The reaction PH3(g) + CH3* → PH2* + CH4(g) (exchange with a surface group; the molecule's H atom bonds to the surface group's C atom, and the rest of the molecule stays on the surface) at a surface In atom on otherwise bare InAs(110) (adjacent As-H group, surface supercell of 1.57 nm²) was studied in r2SCAN+rVV10, where its Bader charge on the reacting In atom in the transition state equals 0.94 e, its Bader charge on the reacting C atom in the transition state equals -0.42 e, its Bader charge on the reacting P atom in the transition state equals 0.82 e and its Bader charge on the reacting H atom in the transition state equals 0.18 e. Within harmonic transition-state theory on rev-vdW-DF2, the reaction Mo(CH2CHCH2)Cp(CO)2* + O* → MoCp(CO)2* + CH2CH(CH2)O* on Mo(321) precovered with 10.8 O per nm² (supercell area of 1.67 nm²) (remark: this method missed its lab check on clean surfaces' barriers; an adsorbed state may be short-lived; it may split as it lands; the barrier may be far too high, as the path may not begin at the reactant's lowest pose; the surface itself rearranges; the program warned about an electronic state; the layer rearranges into a higher form than its reference, and a lower one may exist; the path's real top is probably higher; only an estimate, as no saddle converged; may be too fast, as any rise to the separated fragments isn't counted; further bonds break past the saddle) is found to have a log10 of the forward rate constant in s⁻¹ at 200 °C, per site at unit coverages of -34.3, a log10 of the forward rate constant in s⁻¹ at 300 °C, per site at unit coverages of -26.3 and a log10 of the forward rate constant in s⁻¹ at 400 °C, per site at unit coverages of -20.6. Within RPBE, C54 TiSi2 with Zn substituted on Ti sites at the (113) twin boundary (boundary solute density of one atom per 0.72 nm², a, b and c assigned from shortest to longest axis) (remark: not checked against measurements; the fracture surfaces are metastable) is found to have a Rice-Wang ΔW_sep per solute, no solute migration to a better surface site after cleavage (< 0 embrittling) of -0.61 eV. Mg(Si) in zinc-blende Ge0.5Si0.5 (ordered supercell, q = 0, 2 unpaired spins, defect density 1e20 cm⁻³) was studied in r2SCAN + T-matrix and Boltzmann transport (remark: this method missed its lab check; leaves out scattering by the defect's spin or reorientation; the change in the bonds probably reaches beyond the atoms calculated; rough, as its electronic state depends on the k-points; the real, disordered material conducts heat much less well; sensitive to a small gap between the defect's levels), where its average phonon-defect relaxation rate 1/τ at 0.5 THz, mass mismatch only equals 2.6e-05 ns⁻¹, its average phonon-defect relaxation rate 1/τ at 1 THz, mass mismatch only equals 0.00044 ns⁻¹, its average phonon-defect relaxation rate 1/τ at 1.5 THz, mass mismatch only equals 0.0025 ns⁻¹, its average phonon-defect relaxation rate 1/τ at 2 THz, mass mismatch only equals 0.010 ns⁻¹, its average phonon-defect relaxation rate 1/τ at 3 THz, mass mismatch only equals 0.12 ns⁻¹ and its average phonon-defect relaxation rate 1/τ at 4 THz, mass mismatch only equals 0.15 ns⁻¹.